Simulation summary

Cu2Al2Te3Se (#5), (11-1) facet
functional: r²SCAN+rVV10
γ_surf: 0.53 J m⁻²

Ti2VO6 (titanium vanadium oxide) (#136), (100) facet
functional: r2SCAN
γ_surf: 0.82 J m⁻²

B2 GdZn, (210) facet
functional: r2SCAN
γ_surf: 1.24 J m⁻²

AlSb15Br48 (#8), (001) facet
functional: r²SCAN+rVV10
γ_surf: 0.14 J m⁻²

CaY16Zn7S32 (calcium yttrium zinc sulfide) (#215), (310) facet
functional: r2SCAN
γ_surf: 0.69 J m⁻²

defect chalcopyrite zinc thiogallate (#82), (103) facet
functional: r2SCAN
γ_surf: 0.67 J m⁻²

La3ZnO (lanthanum zinc oxide) (#63), (010) facet
functional: r²SCAN+rVV10
γ_surf: 0.96 J m⁻²

Mg3WO6 (magnesium tungsten oxide) (#14), (011) facet
functional: r2SCAN
γ_surf: 1.26 J m⁻²

GdCoSi (gadolinium cobalt silicide) (#62), (101) facet
functional: r2SCAN
γ_surf: 1.11 J m⁻²

ScIn(PO4)2 (#12), (10-1) facet
functional: r2SCAN
γ_surf: 0.92 J m⁻²

AgInMo2O8 (C2/c), (001) surface
functional: r2SCAN
γ_surf: 0.25 J m⁻²

Ni5Pd2 intermetallic (#72), (110) facet
functional: r2SCAN
γ_surf: 1.68 J m⁻²

ordered Mg0.2Cd0.8Te (#156), (10-10) facet
functional: r²SCAN+rVV10
γ_surf: 0.35 J m⁻²

RbAlTi3O8 (rubidium aluminum titanium oxide) (#8), (010) facet
functional: r2SCAN
γ_surf: 1.48 J m⁻²

Zr2TcAl intermetallic (#225), (111) facet
functional: r2SCAN
γ_surf: 1.91 J m⁻²

TbNi2Sb2 (terbium nickel antimonide) (#129), (110) facet, spin polarisation off
functional: r2SCAN
γ_surf: 0.94 J m⁻²